Nb ad-cluster of 3 atoms on Mo(110), lowest-energy geometry found, no chemical reaction with the support | r²SCAN+rVV10 (remark: this method missed its lab check) | binding energy per atom against isolated adatoms (positive if bound): 0.42 eV | energy to detach one atom as an isolated adatom: 0.72 eV | energy per atom relative to the bulk metal: 0.34 eV | binding energy per atom against free atoms (positive if bound): 6.42 eV
reaction Co(tmeda)Cl2(g) + 5/3 Al(N(CH3)2)3(g) → CoAl(s) + 2/3 AlCl3(g) + 5 CH3NCH2(g) + 3/2 C2H4(g) + 2 HCN(g) + 9/2 H2(g) + CH4(g), tmeda: tetramethylethylenediamine | rev-vdW-DF2 (remark: this method missed its lab check, putting depositions too far uphill) | electronic reaction energy: 8.83 eV | reaction free energy with each gas at 1 bar (200 °C): -1.52 eV | reaction free energy with each gas at 1 bar (300 °C): -3.31 eV | reaction free energy with each gas at 1 bar (400 °C): -5.11 eV
surface decomposition of HN(CH3)2* to N(CH3)2* + H* on the Al termination of NiAl(100) | rev-vdW-DF2 | N-H distance in the transition state (breaking bond): 1.53 Å | magnitude of the transition state's imaginary frequency (rigid slab): 1202 cm-1 | net Bader charge on the adsorbate in the transition state: -0.93 e | zero-point correction to the forward barrier: -0.26 eV
ferroelectric orthorhombic HfO2, complex of a substitutional aluminum impurity at the hafnium site and a substitutional fluorine impurity at the oxygen site (Al_Hf–F_O), charge +1, spin 1/2, on the O site with 3 Hf at a mean 2.10 Å, about C1 symmetry, nucleus: Hf with 7 O at 2.01 to 2.55 Å, 2.55 Å from the atom with the most spin | PBEsol on HSE06 geometries (remark: a lower, rearranged state exists; the electron may be partly the host's own) | net spin on the atom (in its Voronoi cell): -0.001 electrons
amorphous GaZnO_x (Ga/Zn = 2/1), O atom (bonded to 3 Ga; 3.72 Å from the defect) at interstitial H (charge -1; as a hydroxyl; nearest metals Ga at 2.5 Å, Zn at 2.5 Å, Ga at 2.5 Å, Ga at 2.7 Å and Ga at 2.8 Å) | r2SCAN meta-GGA (remark: such values missed their lab check; a learned potential made the glass; metals trap two of the electrons) | quadrupole coupling C_Q of ¹⁷O: 6.16 MHz | field-gradient asymmetry η: 0.29
the reaction SiFCH3* → SiCH3* + F* on Mo/Si-terminated tetragonal MoSi2(110) | optB88-vdW//rev-vdW-DF2 (remark: the same calculation in rev-vdW-DF2 missed its lab check) | activation barrier from the adsorbed reactant: 0.51 eV
gas-phase dissociative ionization e⁻ + AsMe2(NEt2) → AsMe(NEt2)⁺ + CH3 + 2 e⁻ | CCSD(T)//ωB97X-D3(BJ) (remark: not checked against measurements) | thermochemical threshold energy at 0 K: 8.73 eV
antiparallel bilayer of CdI2-type ZnBr2 on GaSe sliding from AbbA BaC to AbbA CbA stacking, sites labeled bottom to top, uppercase for anions and lowercase for cations, strained to the same lattice parameter | r²SCAN+rVV10 (remark: not checked against measurements; rough, as the fitted sliding curve is poor; the shear stress is rough) | peak interlayer shear stress (out of AbbA BaC stacking): 238 MPa
α-Al2O3(1-102) (hydroxylated, terminal OH: 4.1 nm⁻², bridging OH: 4.1 nm⁻²), band of the bend of OH bonded to three Al (the higher in wavenumber of 2 such; 3 modes per cell) at the reacting site before the step O-H* + SiMe3(NMe2) → O-SiMe3* + HNMe2, simulation cell of 1.2 nm² | r²SCAN+rVV10 (remark: such values missed their lab check in r2SCAN+rVV10) | harmonic wavenumber of the band's lowest mode: 1225 cm-1 | harmonic wavenumber of the band's highest mode: 1251 cm-1
tetragonal (P4mm) PbTiO3(001) sandwiched between SrO-terminated SrRuO3(001) electrodes under short-circuit conditions, 17 cation planes thick, TiO2-terminated, cubic perovskite SrRuO3 electrodes strained to the film, abrupt single-domain model, with Nb replacing all outermost cations at the top interface, P pointing away from the top interface, planes counted from the top interface | r²SCAN+rVV10 (remark: not checked against measurements) | density of states at the Fermi level in cation plane 7: 0.019 per eV per cation | density of states at the Fermi level in cation plane 8: 0.00069 per eV per cation | density of states at the Fermi level in cation plane 9: 0.067 per eV per cation | density of states at the Fermi level in cation plane 10: 0.0017 per eV per cation | density of states at the Fermi level in cation plane 11: 0.17 per eV per cation | density of states at the Fermi level in cation plane 12: 0.0034 per eV per cation
amorphous GaZnO_x (Ga/Zn = 1/5), O atom (bonded to 1 Ga and 3 Zn at 1.84 to 2.22 Å), pristine, quenched model 6 | LAK on r²SCAN geometries (remark: such values missed their lab check; a learned potential made the glass) | quadrupole coupling C_Q of ¹⁷O: 1.31 MHz
clean Al(111), ordered monolayer of the thiol C4H10S (R-SH → RS* + ½ H2, R = butyl) | r²SCAN+rVV10 on rev-vdW-DF2 geometries (remark: not checked against measurements; a thicker slab binds a little more weakly; a small difference, which magnifies errors) | reaction energy per added molecule (on going from 3.63 to 4.15 per nm², negative if favourable): -0.9 eV | reaction energy per added molecule (on going from 4.15 to 4.84 per nm², negative if favourable): -1.2 eV